Computed values

tetragonal MgK$_2$SiSe$_4$ [I-42m] by mBEEF -> electron effective mass 0.32 electron masses
orthorhombic CaMgS$_2$ [Pmmn] by DFT-LDA -> electron effective mass 0.51 electron masses
trigonal Mg$_2$Al$_2$Se$_5$ [P-3m1], shear strain of +4.5% between the [1-100] and [0001] directions by TM -> electron effective mass 0.21 electron masses
monoclinic BaSiS$_3$ [C2/m], in the BaSiSe$_3$ lattice by r2SCAN meta-GGA -> electron effective mass 0.75 electron masses
rhombohedral MgScAlHfO$_6$ [R3] by BLYP -> electron effective mass 1.98 electron masses
trigonal Cs$_3$BiAs$_6$Se$_{12}$ [P-3] by MS1 -> electron effective mass 0.41 electron masses
BaSrInVO6 [F-43m] by optB88-vdW -> electron effective mass 2.06 electron masses
rhombohedral Sr$_3$Sb$_2$O$_8$ [R-3m] by mBJ -> electron effective mass 0.51 electron masses
rhombohedral Ba$_2$SrLu$_4$O$_9$ [R32], at a pressure of 20 GPa by r2SCAN meta-GGA -> electron effective mass 2.61 electron masses
cubic CSe$_2$ (carbon diselenide) [Pa-3] by r2SCAN+rVV10 (remark: doubtful: the result may have an error that comes from the set-up or the analysis) -> electron effective mass 2.18 electron masses
CH8N4O4S [P-1], at 0.5 GPa by HSE06+D3(BJ) -> electron effective mass 5.13 electron masses
CsCl-type SrTe [Pm-3m], at 1 GPa by DFT-LDA (remark: doubtful: the gap is so narrow that the bands may be inverted) -> electron effective mass 0.35 electron masses
SrCu2O2 [I41/amd], -1% biaxial strain in the (100) plane by HLE16 -> electron effective mass 0.81 electron masses
triclinic Ga$_2$TeSe$_2$ [P1], (001) plane strained biaxially by +1.2% by GLLB-SC -> electron effective mass 0.18 electron masses
orthorhombic Li$_3$NbS$_2$Se$_2$ [Cmm2], +1.6% biaxial strain in (100), no Poisson relaxation by SOGGA -> electron effective mass 1.73 electron masses
monoclinic Sc$_2$In$_2$P$_3$F$_3$ [C2] by BEEF-vdW -> electron effective mass 0.30 electron masses
Bi2O3 [P-421c], -1% biaxial strain in the (001) plane by DFT (PBEsol) -> electron effective mass 0.28 electron masses
monoclinic MgTiS$_3$ [C2/c], in the MgSiS$_3$ lattice by r2SCAN meta-GGA -> electron effective mass 2.05 electron masses
orthorhombic Pb$_2$SnS$_3$ [Amm2] by r2SCAN+rVV10 -> electron effective mass 0.24 electron masses
orthorhombic Cs$_2$Na$_2$HfSe$_4$ [C222] by r2SCAN+rVV10 -> electron effective mass 0.48 electron masses
triclinic C$_{24}$H$_{16}$F$_4$I$_2$N$_2$ [P-1], +1.2% strain applied along the [010] axis by rVV10 (remark: doubtful: the k-points may have missed a band edge, or a crossing of bands) -> electron effective mass 6.96 electron masses
monoclinic PdGeS$_2$Se [C2/m], +1.5% biaxial strain in (010), no Poisson relaxation by rev-vdW-DF2 -> electron effective mass 0.38 electron masses
monoclinic C$_6$H$_6$N$_2$O$_4$S [Cc] by GLLB-SC (remark: doubtful) -> electron effective mass 7.40 electron masses
monoclinic InSeF [C2/m] by DFT (PBEsol) -> electron effective mass 0.22 electron masses